Simulation summary

At the ωB97X-D3(BJ) level, gaseous BMe2(OPh) (name: dimethyl(phenoxy)borane) shows a B-C distance (center to ligand) of 1.573 Å, a B-O distance of 1.377 Å, a C-B-C angle of 124 degrees, a smallest C-B-O angle of 116 degrees and a largest C-B-O angle of 120 degrees.